Calculated properties

When H_O (one H on an O site) in amorphous In-Ga-Mg oxide with In:Ga:Mg = 1:1:1 (Fermi level at the CB minimum, reservoirs ½O2 and ½H2) is calculated with HISS (remark: a learned potential made the glass; not checked against measurements; some of its traps are shallow in r2SCAN, and may ionise in a larger cell), the formation energy standard deviation among defect sites, charge -1 is 0.65 eV.
We ran HSE06 (relaxed in HSE06) on H_O (one H on an O site) in amorphous Ga-Sn-Zn oxide with Ga:Sn:Zn = 1:2:4 (Fermi level at the CB minimum, reservoirs ½O2 and ½H2) (remark: a learned potential made the glass; not checked against measurements) and found that its formation energy standard deviation among defect sites, charge +1 is 0.43 eV.
We ran HSE06 (relaxed in HSE06) on an O vacancy holding one H in amorphous In-Ge oxide (In:Ge = 5:1) (Fermi level at the conduction band minimum, against ½O2 and ½H2) (remark: a learned potential made the glass; not checked against measurements; some of its traps are shallow in r2SCAN, and may ionise in a larger cell) and found that its formation energy standard deviation among defect sites, charge -1 is 0.71 eV.
When interstitial chlorine in amorphous gallium zinc oxide (Ga:Zn = 2:1) (Fermi energy at EC, chemical potential set by ½Cl2) is calculated with HSE06 (relaxed in HSE06) (remark: a learned potential made the glass; not checked against measurements), the formation energy standard deviation among defect sites, charge -1 is 0.50 eV.
When missing oxygen atom in amorphous In-Ti oxide with an In-to-Ti atomic ratio of 5:1 (Fermi energy at EC, chemical potential set by ½O2) is calculated with HSE06 (remark: a learned potential made the glass; not checked against measurements; single trapped electrons weren't searched, and may be lower in hybrids; some of its traps are shallow in r2SCAN, and may ionise in a larger cell), the formation energy standard deviation among defect sites, charge 0 is 0.62 eV.
We ran r²SCAN on amorphous InGaZnO4 with one O atom replaced by Cl (Fermi level at the CB minimum, reservoirs ½Cl2 and ½O2) (remark: a learned potential made the glass; not checked against measurements) and found that its formation energy standard deviation among defect sites, charge +1 is 0.70 eV.